Computed values

## cesium copper silver oxide Cs<sub>6</sub>CuAgO<sub>2</sub> in P-6m2, No. 187, under biaxial strain of -0.5% in the (0001) plane
PBEsol results
energy relative to the unstrained cell: 0.209 meV/atom
mean in-plane stress, positive in tension: -0.104 GPa